Calculated properties

beta-Ga2O3, germanium at the gallium position adjacent to titanium at the gallium position (Ge_Ga–Ti_Ga), charge +1, spin 1/2, on the Ga site with 4 O at a mean 1.84 Å and the Ga site with 6 O at a mean 2.00 Å, about C1 symmetry, nucleus: Ga with 4 O at 1.83 to 1.87 Å, 3.43 Å from the atom with the most spin by PBEsol on HSE06 geometries (remark: rough, as it's sensitive to the k-mesh; the isotropic part lacks core polarization) → isotropic ⁶⁹Ga hyperfine coupling a 1.03 MHz, axial ⁶⁹Ga hyperfine coupling b (A∥ = a + 2b) 0.45 MHz
wurtzite GaN, zinc at the gallium position adjacent to fluorine in an interstitial position (Zn_Ga–F_i), charge -1, spin 1/2, about Cs symmetry, nucleus: Ga with 4 N at 1.95 to 1.96 Å, 2.68 Å from the atom with the most spin by DD-PBE0 on HSE06 geometries (remark: the isotropic part lacks core polarization) → isotropic ⁶⁹Ga hyperfine coupling a -24.8 MHz, axial ⁶⁹Ga hyperfine coupling b (A∥ = a + 2b) 0.77 MHz
zinc-blende GaAs, zinc at the gallium position adjacent to an arsenic vacancy (Zn_Ga–V_As), charge +1, spin 1/2, about Cs symmetry, nucleus: Ga with 4 As at 2.45 to 2.47 Å, 4.04 Å from the atom with the most spin by HSE (remark: this charge is never the stable one; the isotropic part lacks core polarization) → isotropic ⁶⁹Ga hyperfine coupling a 62.8 MHz, axial ⁶⁹Ga hyperfine coupling b (A∥ = a + 2b) 4.62 MHz